First-principles data

At the r2SCAN+D3(BJ)-ATM level, the (110) surface plane of SrRhAuGa2 in P4/nmm (t_film = 4.4 Å) shows a density of states within about 0.2 eV of the Fermi energy of 0.529 states/eV per atom.
According to GGA-PBEsol, a (001) film of La3Y2Au3 (about 11 Å thick (on the ordered crystal's own axes), with Sc for the outermost Y) has a density of states within about 0.2 eV of the Fermi energy of 1.643 states/eV per atom.
At the HSE level, the (11-20) surface of BaPdAs in P-6m2 (4.3 Å film) (remark: doubtful) shows a density of states within about 0.2 eV of the Fermi energy of 0.777 states/eV per atom.
At the r²SCAN level, a slab cut parallel to the (010) plane of HfAuN (about 10 Å thick, orientation given in the ordered crystal's axes, with silver in place of the outermost gold) (remark: doubtful) shows a density of states within about 0.2 eV of the Fermi energy of 0.314 states/eV per atom.
At the r2SCAN+SOC level, the (110) surface of Hf8C2N3 in C2/m (11.0 Å film) shows a density of states within about 0.2 eV of the Fermi energy of 0.598 states/eV per atom.
According to HSE, a slab cut parallel to the (100) plane of SrMgPd (about 8 Å thick, with gold in place of the outermost palladium) (remark: doubtful) has a density of states within about 0.2 eV of the Fermi energy of 0.426 states/eV per atom.
At the GGA-PBEsol level, CoSe2 in C2/m shows a density of states within about 0.2 eV of the Fermi energy of 0.335 states/eV per atom.
According to MVS, the (11-20) surface plane of CaYTeSe in R3m (t_film = 6.3 Å) has a density of states within about 0.2 eV of the Fermi energy of 0.420 states/eV per atom.
At the r2SCAN+SOC level, the (110) surface plane of La2RuPd in Fm-3m (t_film = 10.1 Å) shows a density of states within about 0.2 eV of the Fermi energy of 0.603 states/eV per atom.
At the r²SCAN level, the (100) surface plane of SrPtGe3 in I4mm (t_film = 4.5 Å) (remark: doubtful) shows a density of states within about 0.2 eV of the Fermi energy of 0.621 states/eV per atom.
According to mBEEF, the (110) surface of InSn2Sb in I-42d (7.0 Å film) has a density of states within about 0.2 eV of the Fermi energy of 0.221 states/eV per atom.
According to r2SCAN+rVV10, the (100) surface plane of Ti8ZnSb2 in C2/m (t_film = 13.5 Å) has a density of states within about 0.2 eV of the Fermi energy of 1.119 states/eV per atom.